formula & space group & method & mean Fe–neighbor distance (15 nearest neighbors) [Å] \\
\hline
FeCoNi6B4 & Amm2 & PBEsol & 2.443 \\
Fe$_{2}$Co$_{3}$Ni$_{3}$B$_{4}$ & Amm2, orthorhombic & PBEsol & 2.445 \\